| Crystal | Space group | Case | Method | Remark | Result |
|---|---|---|---|---|---|
| low-density amorphous InGaZnO₄ (5.24 g/cm³) | - | O atom (bonded to 2 Ga and 1 Zn; 2.82 Å from the defect) at an O vacancy holding one H (charge +1; as H on metal; the missing O was bonded to 2 Ga and 1 Zn; nearest metals Ga at 1.9 Å, Zn at 2.7 Å, Ga at 3.1 Å, Zn at 3.2 Å and Ga at 3.3 Å) | LAK on r²SCAN geometries | such values missed their lab check; a learned potential made the glass | ¹⁷O quadrupole coupling constant (C_Q) -4.42 MHz |
| solid C9H27ClGe4 (SMILES [CH3][Ge]([CH3])([CH3])[Ge]([Cl])([Ge]([CH3])([CH3])[CH3])[Ge]([CH3])([CH3])[CH3]) | - | molecular crystal, space group Pa-3, 8 formula units per primitive cell, hypothetical packing copied from the Si analogue | r²SCAN-D4//rev-vdW-DF2 | the same calculation in rev-vdW-DF2 missed its lab check on differences between like compounds | vibrationless sublimation energy Δ_subE at 0 K 92.5 kJ/mol; ΔH_subl at 298 K (est., static energy less 2RT) 87.5 kJ/mol; DFT-D4 dispersion term in the electronic sublimation energy 61.3 kJ/mol |
| an adlayer of PhEt on Mo(110) | - | 1.12 nm² cell, PhEt: ethylbenzene | rev-vdW-DF2 | not checked against measurements; a forced packing, past saturation | integral adsorption energy per adsorbate at 3.6 nm⁻² (negative if bound) -1.09 eV |
| amorphous SiO₂ with 4.1 OH/nm² | - | band of the C-C stretch of CH bonded to two C (mixed with the bend of CH bonded to two C; the highest in wavenumber of 4 such; 2 modes per cell) at the reacting site after the step O-H* + SiPh(OMe)3 → O-SiPh(OMe)2* + MeOH, lateral cell size 1.5 nm² | r²SCAN+rVV10 | such values missed their lab check in r2SCAN+rVV10; one small patch, and a learned potential made the glass; the product may have lower forms | minimum harmonic wavenumber among the band's modes 1601 cm^-1; maximum harmonic wavenumber among the band's modes 1625 cm^-1 |
| SiH2(NMe2)2 adsorbed on bare Co(0001) | - | adsorbed as the whole molecule, 1.19 per square nanometre | r²SCAN+rVV10 | this method missed its lab check; at best metastable, as a reacted form is lower in r2SCAN+rVV10 | adsorption energy (negative if bound) -2.80 eV |
| amorphous In-Ga-Zn oxide (In:Ga:Zn = 1:1:4) | - | In atom (bonded to 5 O; 2.66 Å from the defect) at an O vacancy holding two H (charge +2; as one H on metal and a hydroxyl; the missing O was bonded to 1 In and 3 Zn; nearest metals Zn at 1.9 Å, Zn at 2.0 Å, Zn at 2.4 Å, In at 2.6 Å and Ga at 3.1 Å) | DFT (r2SCAN) | such values missed their lab check, which had only other elements; a learned potential made the glass | ¹¹⁵In quadrupole coupling C_Q (eQV_zz/h) 155 MHz; asymmetry parameter η of the electric field gradient tensor 0.56 |
| biaxially strained (+1.5%) clean Si(001)-(2×1) | - | reaction Si2H6(g) → Si2H5* + H* (dissociative adsorption) at the two atoms of one dimer (bare Si and bare Si), 2.44 nm² slab cell | r²SCAN+rVV10 | not checked against measurements | energy of adsorption before reaction, with negative values for bound states -0.63 eV; energy of reaction, from isolated reactants to product -2.57 eV |
| CH₃CCH* dissociation to CH₂CCH* + H* at the (111) surface of copper | - | - | rev-vdW-DF2 | not checked against measurements | reaction energy at infinite separation of the adsorbed species 0.76 eV |
| TiN(100) (clean surface) | - | F atom (bonded to Ti of the surface; one of 2 alike) of reacted XeF2 (split into Xe (on Ti) and 2 × F (on Ti)), at a coverage of 0.86/nm² | r²SCAN on r²SCAN+rVV10 geometries | other products may be lower | net Bader charge of the fluorine atom in the ground state -0.69 e; net Bader charge of the core-ionized fluorine atom, core-hole charge included -0.01 e; Bader electrons gained by the adsorbate upon core-hole creation (overestimates the charge transfer) 0.35 |
| gas-phase ion-pair formation e⁻ + GeCl2(NEtMe) → GeCl(NEtMe)⁺ + Cl⁻ + e⁻ | - | - | B2GP-PLYP-D3(BJ)//ωB97X-D3(BJ) | not checked against measurements | reaction threshold energy from thermochemistry at 0 K 6.76 eV |
| α-AlF3(01-12) with one added AlF3 unit | - | ligand transfer F* + SiHCl(CH3)2 → H* + SiFCl(CH3)2, which hands H to the added Al atom (originally bonded to 5 F), 1.92 nm² cell | transition-state theory on HSE06-D3(BJ)//r²SCAN+rVV10 | r2SCAN+rVV10 missed its lab check on barriers; a lower path may exist; the barrier may be largely the molecule's release from another site | log10(rate/s⁻¹) per free site, from the gas at 1 Torr and 150 °C -11.8; log10(rate/s⁻¹) per free site, from the gas at 1 Torr and 250 °C -9.6; log10(rate/s⁻¹) per free site, from the gas at 1 Torr and 350 °C -8.0; log10 of the kinetic constant in s⁻¹ for the adsorbed molecule passing over the barrier at 150 °C -10.9; log10 of the kinetic constant in s⁻¹ for the adsorbed molecule passing over the barrier at 250 °C -6.5; log10 of the kinetic constant in s⁻¹ for the adsorbed molecule passing over the barrier at 350 °C -3.5 |
| V2GaC | P63/mmc | averaged over orientations, single crystal with fully diffuse surfaces | RPBE + a Boltzmann size-effect model | not checked against measurements; its bulk resistivity comes from a calculation that missed its lab check | square-wire resistivity at 295 K and 5 nm linewidth 49.9 μΩ cm; square-wire resistivity at 295 K and 10 nm linewidth 36.4 μΩ cm; square-wire resistivity at 295 K and 20 nm linewidth 29.7 μΩ cm; square-wire resistivity at 295 K and 50 nm linewidth 26.0 μΩ cm |
| In₂O₃ in the amorphous phase | - | O atom (neighbours In at 2.18 Å (which has 7 O), In at 2.18 Å (6 O), In at 2.26 Å (5 O), In at 2.28 Å (6 O)), defect-free, melt-quenched sample 2, broadened by 1 eV, energy scale aligned to the experimental peak of ZnO | LAK with a full core hole on r²SCAN geometries | not checked against measurements; a learned potential made the glass | peak absorption cross section at the oxygen K edge (1st peak out of 2) 1.04 Mb; X-ray absorption cross-section σ at the 2nd of 2 O K-edge peaks 0.90 Mb |
| gas-phase ion-pair formation e⁻ + C6H5I → Ph⁺ + I⁻ + e⁻ | - | parent molecule: iodobenzene | ωB97M-V//ωB97X-D3(BJ) | not checked against measurements | reaction threshold energy from thermochemistry at 0 K 7.98 eV |
| the gas-phase dissociative ionization e⁻ + Rh(hfac)(CO) → Rh(CO) + hfac⁺ (rearranged) + 2 e⁻ | - | hfac: hexafluoroacetylacetonato | ωB97M-V//ωB97X-D3(BJ) | not checked against measurements | reaction threshold energy from thermochemistry at 0 K 13.57 eV |
| 3C-SiC (F-43m) with Te on 0.926% of the C sites (4.5×10²⁰ cm⁻³) | - | periodic array of neutral dopants, at the undoped r2SCAN lattice, no spin-orbit coupling | TASK on r²SCAN geometries | the same calculation in HSE06 missed its lab check | calculated change in the gap between the host-like VBM and CBM on doping -0.116 eV |
| Ga and Y co-doped wurtzite AlN (4.17% and 4.17% of cation sites, respectively) | - | fully relaxed, single Al₄₄Ga₂Y₂N₄₈ SQS, single domain | DFT (PBEsol) | not checked against measurements | elastic tensor component C11 351 GPa; elastic tensor component C12 136 GPa; elastic tensor component C13 111 GPa; elastic tensor component C33 329 GPa; elastic tensor component C44 103 GPa |
| isolated neutral Cu–Hf atom pair | - | collision treated classically, repulsive wall only, lowest state found, as a function of relative translational energy | scalar-relativistic CCSD(T) | not checked against measurements; less sure, as one determinant describes the pair poorly | cross section for momentum transfer at an energy of 100 eV 4.09 Å²; cross section for momentum transfer at an energy of 300 eV 2.67 Å² |
| MgAlSi | No. 62 | - | LAK | not checked against measurements | ballistic conductance per unit area across the (111) plane 0.553 ×10¹⁵ S/m²; ⟨G/A⟩ in the ballistic limit, averaged over all plane normals 0.492 ×10¹⁵ S/m² |
| HfO₂:Gd,Ti (antipolar Pbca, Gd = 12.5% of cations, Ti = 6.25% of cations, compensating V_O = 3.12% of O sites) | - | fully relaxed, single Hf₂₆Gd₄Ti₂O₆₂ SQS | DFT (PBEsol) | not checked against measurements; the polar phase is strongly distorted | total energy relative to the ferroelectric orthorhombic phase (Pca21) -10.3 meV per formula unit |
| a free-standing (0001) film of 3 cation layers cut from wurtzite (P63mc) AlN | - | bare, faces named by its polarization as cut | r²SCAN+rVV10 | not checked against measurements; the film left that phase as it relaxed, and what it became depends on the search | d_1,2 (cation layers numbered from the P+ surface) 2.128 Å; d_2,3 (cation layers numbered from the P+ surface) 2.128 Å |
| Rh(CO)3 adsorbed on Rh(111) precovered with 4.0 O per nm² | - | 1.01 nm² cell | rev-vdW-DF2 | the layer rearranges into a higher form than its reference, and a lower one may exist; the search may have missed a lower arrangement of the layer | net QTAIM charge on the adsorbate -0.39 e; change in surface work function after adsorption 0.12 eV; wavenumber of the stiffest harmonic adsorbate mode 1840 cm^-1 |
| gaseous B(iPr)Cl2 | - | name: dichloro(isopropyl)borane | CCSD(T)//ωB97X-D3(BJ) | - | vertical IP 10.98 eV; AIE 10.01 eV |
| H_i in a-Ga-Zn-O (Ga:Zn = 1:2) | - | average for 7 sites where 1 Ga and 1 Zn surround the hydroxyl oxygen, Fermi energy at the conduction band edge, chemical potential set by ½H₂ | hybrid DFT (HSE06) | a learned potential made the glass; not checked against measurements | formation energy in charge state +1 -0.34 eV |
| bare GaN(101̄0) surface | - | neutral Si atom on Ga's site, 1.32 nm² slab cell | r²SCAN+rVV10 | the reference has a trapped carrier, so it depends on that one's depth | Bader charge of the Si atom (in the top atomic layer) 2.33 e; Bader charge of the Si atom (in the second atomic layer) 3.16 e; Bader charge of the Si atom (in the third atomic layer) 3.14 e; Bader charge of the Si atom (in the fourth atomic layer) 3.14 e; Bader charge of the Si atom (in the sixth atomic layer) 3.14 e |
| amorphous In-Ga-Zn-O (In:Ga:Zn = 1:2:1) | - | Ga atom (bonded to 4 O at 1.79 to 1.86 Å), pristine structure from quench run 4 | DFT (r2SCAN) | such values missed their lab check; a learned potential made the glass | C_Q(⁷¹Ga) 15.9 MHz; asymmetry parameter η of the electric field gradient tensor 0.28 |
| amorphous In-Ga-Zn-O (In:Ga:Zn = 1:3:2) | - | O atom (bonded to 1 Ga and 3 Zn; 3.97 Å from the defect) at an O vacancy (charge 0; the missing O was bonded to 2 Ga and 1 Zn; nearest metals Ga at 1.5 Å, Ga at 1.8 Å, Zn at 2.7 Å, Ga at 3.4 Å and Zn at 3.5 Å) | DFT (r2SCAN) | such values missed their lab check; a learned potential made the glass; the sign means little, as η is near 1 | ¹⁷O quadrupole coupling constant (C_Q) -2.43 MHz; asymmetry parameter η of the electric field gradient tensor 0.93 |
| dissociation of [Ce(C₂HO₄)(H₂O)₇]²⁺ into [Ce(C₂O₄)(H₂O)₆]⁺, H₂O and H⁺ in water | - | ligand, in any protonation state: oxalate | ωB97M-V/SMD//B3LYP-D4 with no outer waters and a literature proton hydration energy | this method missed its lab check; the method's mean absolute error on like measurements is 4.1 log units | dissociation constant (pKa, 25 °C) -2.2; standard reaction free energy ΔG° at 25 °C -12.7 kJ/mol |
| indium zinc oxide (amorphous, 1 In per 2 Zn) | - | In atom (neighbours O at 2.07, 2.11, 2.12, 2.16 and 2.16 Å; nearest metal Zn at 2.99 Å; 2.58 Å from the defect) at interstitial H (charge +1; as a hydroxyl; nearest metals Zn at 2.5 Å, Zn at 2.6 Å, In at 2.6 Å, In at 2.6 Å and Zn at 2.8 Å) | LAK ΔSCF on r²SCAN geometries | not checked against measurements; a learned potential made the glass; without the cell's charged background, about 0.2 eV higher per unit of positive charge | In 3d binding energy relative to the average for indium in the defect-free film 0.07 eV |
| amorphous In-Ga-Zn-O (In:Ga:Zn = 2:3:1) | - | In atom (neighbours O at 2.09, 2.16, 2.23, 2.25, 2.26 and 2.28 Å; nearest metal Ga at 3.09 Å; 4.36 Å from the defect) at an O vacancy (charge +1; the missing O was bonded to 1 In and 2 Ga; nearest metals Ga at 1.9 Å, In at 2.6 Å, Ga at 2.8 Å, In at 3.2 Å and Ga at 3.5 Å) | LAK on r²SCAN geometries | not checked against measurements; a learned potential made the glass; it may ionize in a larger cell; the isotropic part lacks core polarization; this form is never the stable one in HSE06 | ¹¹⁵In isotropic hyperfine coupling constant 140 MHz; smallest-magnitude principal value of the ¹¹⁵In hyperfine tensor 139 MHz; intermediate-magnitude principal value of the ¹¹⁵In hyperfine tensor 139 MHz; principal ¹¹⁵In hyperfine coupling constant of greatest magnitude 141 MHz |
| bare Ir(111) | - | Sn atom (in Cl3Sn; bonded to 3 Cl, and to Ir of the surface) of reacted SnCl4 (split into Cl3Sn (on Ir) and Cl (on Ir)), coverage 0.98 per nm² | r²SCAN+rVV10 | other products may be lower | shortest Sn-Cl bond distance 2.61 Å; Sn-Cl bond length (max) 2.81 Å; bond length between adsorbate Sn and surface Ir 2.64 Å; vertical distance above the highest heavy atom of the adsorbate-free surface 2.6 Å |
| amorphous Si₃N₄ surface with 4.3 NH₂ nm⁻² and 4.3 NH nm⁻² | - | reaction N-H* + Ru(PhEt)(Et-chd) → N-Ru(Et-chd)(PhEt·H)* (Ru(PhEt)(Et-chd) = (1-ethyl-1,4-cyclohexadiene)(ethylbenzene)ruthenium) at a full inhibitor layer of acetic acid (bound by AcOH + NH2* → C2H3O2* + NH3; 4.3 per nm²), less one molecule per cell,, lateral cell area: 1.16 nm² | r²SCAN+rVV10 | a spectator ligand has slipped on or left its metal; an unconfirmed saddle; one patch of a glass that a learned potential made; the slab has a lower form | Bader net atomic charge of the reacting N at the saddle point -1.96 e; Bader net atomic charge of the reacting H at the saddle point 0.13 e; Bader net atomic charge of the reacting Ru at the saddle point 0.68 e; Bader net atomic charge of the reacting C at the saddle point -0.08 e |